First-principles data

At the HISS level, V_O with added N near the a-Al2O3/a-InGaZnO4 interface (0.6 Å from interface 1 on the amorphous Al2O3 side) (remark: one site in one model; not checked against measurements) shows an Eb(N) at constant q = 0 (vs. free N atom, Eb > 0 means bound) of 6.40 eV.
According to r2SCAN, V_O with added N near the a-SiO2/a-InGaZnO4 interface (2.2 Å from interface 1 on the amorphous InGaZnO4 side) (remark: one site in one model; a lower structure may be missing; a nearby site is lower; a lower state of another sort isn't counted; includes a wider rearrangement of the stack; an unsure charge correction; not checked against measurements) has a detachment energy of nitrogen as a free atom when the Fermi level lies at the valence band edge of amorphous InGaZnO4 of 3.98 eV.
According to HSE06, an O vacancy with added N near the interface of amorphous HfO2 on amorphous InGa3Zn2O8 (1.0 Å into the amorphous HfO2 from interface 1) (remark: one site in one model; includes a wider rearrangement of the stack; not checked against measurements) has an Eb(N) at constant q = +1 (vs. free N atom, Eb > 0 means bound) of 4.51 eV.